- CH$_{3}$ on Mo(321) with 7.2 preadsorbed Cl atoms per nm², in-plane cell area 1.11 nm²: rev-vdW-DF2 d$_{min}$(C–Mo), adsorbate C to surface Mo 2.29 angstrom, maximum C–H bond distance in the adsorbate 1.11 angstrom